Calculated properties

According to HSE06, Be₂CdMgS₄ (P222₁) has a calculated least direct gap of 4.05 eV. At the HSE06 level, Be₁₃Se₁₅ (Pmmn) shows a calculated least direct gap of 0.96 eV. According to HSE06, K2ZnSiSe4 (I-42m) has a calculated least direct gap of 3.49 eV. At the HSE06+D3 level, Ca₂SnTe₃ (P-3m1) shows a calculated least direct gap of 1.11 eV, a calculated band gap with spin-orbit coupling of 0.89 eV, a density of 5.26 g/cm³ and an energy above competing phases of 23 meV/atom.